DFT results

Crystal  Case  Theory  Remark  Isotropic ²⁹Si hyperfine parameter A_iso [MHz]  A_dip(²⁹Si) (A∥ = A_iso + 2A_dip) [MHz]
elemental silicon-I  Hf interstitial, charge +2, spin 1, about C3v symmetry, nucleus: Si with 4 Si at 2.35 to 2.36 Å, 4.53 Å from the atom with the most spin, mean of 6 alike  PBEsol on HSE06 geometries  the ground state is unsure; the isotropic part lacks core polarization  -11.0  -0.19